Computed values

Crystal & Space group & Functional & Result \\
\hline
Li6Ni2O7 & P-1 & r2SCAN+U & Ni 3d orbital occupancy per atom 8.0; DOS-weighted average of E − E_VBM over occupied Ni 3d states -3.81 eV; O 2p orbital occupancy per atom 5.1; DOS-weighted average of E − E_VBM over occupied O 2p states -2.40 eV \\
TaNb2Mn9 & R-3m & r2SCAN meta-GGA & atomic volume 14.3 Å³/atom \\
C7H6N6O6 & P-1 & r2SCAN+rVV10 & C 2p orbital occupancy per atom 2.4; DOS-weighted average of E − E_VBM over occupied C 2p states -5.56 eV; H 1s orbital occupancy per atom 0.5; DOS-weighted average of E − E_VBM over occupied H 1s states -7.21 eV; O 2p orbital occupancy per atom 4.4; DOS-weighted average of E − E_VBM over occupied O 2p states -3.85 eV \\
Ti3Zn4Ga2 & C2/m & r2SCAN meta-GGA & position of the reflectivity dip 500 nm; reflectance at the dip minimum 39 % \\
La6BiAs2S3 & C2/m & r2SCAN+rVV10 & shear modulus G 41.7 GPa; tensile modulus 105 GPa; Poisson's ratio ν 0.26; density ρ 6.27 g/cm³; bulk modulus 73.6 GPa; universal anisotropy 1.4 \\
TlAg2GaS4 & I-4 & r2SCAN meta-GGA & NN Ga–S separation 2.29 Å; NN Ag–S separation 2.54 Å; NN Tl–S separation 2.56 Å \\
Li8Sb2Te & Immm & r2SCAN meta-GGA & mean Li Bader volume 4.0 Å^3; mean Sb Bader volume 60.7 Å^3; mean Te Bader volume 57.7 Å^3 \\
Ba2RhCuGa6 & R-3m & r2SCAN meta-GGA & unscreened plasma frequency 3.02 eV; rms band velocity at the Fermi level 4.36 ×10⁵ m/s; λ × ρ0 24.9 ×10⁻¹⁶ Ω m²; lowest plasma frequency ωp 2.86 eV; maximum plasma energy ħω_p 3.32 eV; best-axis ρλ 22.1 ×10⁻¹⁶ Ω m² \\
SrMg3GeN4 & Cm & r2SCAN meta-GGA & mean Sr Bader volume 16.9 Å^3; mean Mg Bader volume 5.3 Å^3; mean Ge Bader volume 9.9 Å^3; mean N Bader volume 18.9 Å^3 \\
KCdPdCl6 & C2 & r2SCAN+rVV10 & net magnetization 0.00 μ_B/atom \\
ZrTaV4 & F-43m & r2SCAN meta-GGA & E_f 0.01 eV/atom \\
Hf3Co2RhGa3 & P-62m & r2SCAN meta-GGA & E_f -0.63 eV/atom \\
RbCeCl5 & C2/c & r2SCAN+rVV10 & energy above the convex hull 54 meV/atom; cohesive energy (E_coh) 3.97 eV/atom; density ρ 3.12 g/cm³ \\
Sr3Ni4Zn2 & C2/m & r2SCAN meta-GGA & N_4d(EF) of Sr in states/(eV·Sr atom) 0.37; N_3d(EF) of Ni in states/(eV·Ni atom) 0.50; N_3d(EF) of Zn in states/(eV·Zn atom) 0.013 \\
Na2TlInSe4 & I-4 & r2SCAN+rVV10 shifted to the HSE06 gap & computed energy difference ΔE (absorption onset minus band gap) 0.09 eV; direct optical absorption onset E_onset at 10 μm⁻¹ 2.72 eV; 589 nm absorption coefficient due to k-conserving transitions 1.8 per μm; ideal solar cell efficiency η (thickness L = 0.5 μm, direct absorption) 22.4 % \\
Zr2Cu7 & C2/m & r2SCAN meta-GGA & principal EFG component Vzz at the Zr site 2.43 ×10²¹ V/m²; (Vxx − Vyy)/Vzz at the Zr site 0.78; magnitude of the Zr quadrupole coupling constant 10.4 MHz; highest ν_NQR(Zr) 2.84 MHz \\